## BiScS3 [R3c], holes
HSE06 with spin–orbit coupling results
thermopower at 600 K for a doping level of 1e+18 cm⁻³: 678 μV K⁻¹
thermopower at 600 K for a doping level of 1e+19 cm⁻³: 479 μV K⁻¹
thermopower at 600 K for a doping level of 1e+20 cm⁻³: 283 μV K⁻¹
thermopower at 600 K for a doping level of 1e+21 cm⁻³: 105 μV K⁻¹

## 2H delafossite silver aluminum oxide, n-type conduction
HSE06 with spin–orbit coupling results
thermopower at 600 K for a doping level of 1e+21 cm⁻³: -50 μV K⁻¹

## LuBiO3 [R3c], holes
HSE06 with spin–orbit coupling results
thermopower at 600 K for a doping level of 1e+18 cm⁻³: 828 μV K⁻¹
thermopower at 600 K for a doping level of 1e+19 cm⁻³: 629 μV K⁻¹
thermopower at 600 K for a doping level of 1e+20 cm⁻³: 431 μV K⁻¹
thermopower at 600 K for a doping level of 1e+21 cm⁻³: 235 μV K⁻¹

## Al6 B5 F3 O15 [P6_3/m], n-type conduction
HSE06 with spin–orbit coupling results
thermopower at 600 K for a doping level of 1e+21 cm⁻³: -21 μV K⁻¹

## Al2 Ca3 Si2 [Immm], n-type conduction
HSE06 with spin–orbit coupling results
thermopower at 600 K for a doping level of 1e+19 cm⁻³: 0 μV K⁻¹

## Nd2 O4 [C2/m], p-type carriers
HSE results
thermopower at 600 K for a doping level of 1e+18 cm⁻³: 757 μV K⁻¹
thermopower at 600 K for a doping level of 1e+19 cm⁻³: 559 μV K⁻¹
thermopower at 600 K for a doping level of 1e+20 cm⁻³: 363 μV K⁻¹
thermopower at 600 K for a doping level of 1e+21 cm⁻³: 187 μV K⁻¹

## Pd3 Rb2 S4 [Fmmm], p-type carriers
HSE06 with spin–orbit coupling results
thermopower at 600 K for a doping level of 1e+18 cm⁻³: 740 μV K⁻¹
thermopower at 600 K for a doping level of 1e+19 cm⁻³: 542 μV K⁻¹
thermopower at 600 K for a doping level of 1e+20 cm⁻³: 343 μV K⁻¹
thermopower at 600 K for a doping level of 1e+21 cm⁻³: 146 μV K⁻¹

## B4 Rh8 Zn5 [Cmmm], p-type carriers
r²SCAN with spin–orbit coupling results
remark: The undoped crystal's own electrons and holes change the coefficient by 10 μV/K or more up to 10²¹ per cm³ at 300 K, up to 10²¹ at 600 K and up to 10²¹ at 900 K, and the second set's often at heavier doping and lower temperature too. Those values hang on the overlap, and on giving electrons and holes the same relaxation time. r2SCAN can close a real gap
thermopower at 600 K for a doping level of 1e+21 cm⁻³: 6 μV K⁻¹

## dicalcium stannate (Ca2SnO4) [Cmce], p-type carriers
HSE06 with spin–orbit coupling results
thermopower at 600 K for a doping level of 1e+18 cm⁻³: 835 μV K⁻¹
thermopower at 600 K for a doping level of 1e+19 cm⁻³: 637 μV K⁻¹
thermopower at 600 K for a doping level of 1e+20 cm⁻³: 439 μV K⁻¹
thermopower at 600 K for a doping level of 1e+21 cm⁻³: 246 μV K⁻¹

## tetragonal potassium hexachlorostannate(IV) [P4/mnc], n-type conduction
r²SCAN with spin–orbit coupling results
thermopower at 600 K for a doping level of 1e+21 cm⁻³: -41 μV K⁻¹

## Sr3SbBO3 [P63/mmc], electrons
HSE06 with spin–orbit coupling results
thermopower at 600 K for a doping level of 1e+18 cm⁻³: -672 μV K⁻¹
thermopower at 600 K for a doping level of 1e+19 cm⁻³: -474 μV K⁻¹
thermopower at 600 K for a doping level of 1e+20 cm⁻³: -280 μV K⁻¹
thermopower at 600 K for a doping level of 1e+21 cm⁻³: -115 μV K⁻¹

## Al1 In1 O6 Te1 [P-31c], p-type carriers
HSE06 with spin–orbit coupling results
remark: The holes are so heavy that they may hop rather than move in bands, which the calculation assumes
thermopower at 600 K for a doping level of 1e+18 cm⁻³: 896 μV K⁻¹
thermopower at 600 K for a doping level of 1e+19 cm⁻³: 698 μV K⁻¹
thermopower at 600 K for a doping level of 1e+20 cm⁻³: 499 μV K⁻¹
thermopower at 600 K for a doping level of 1e+21 cm⁻³: 302 μV K⁻¹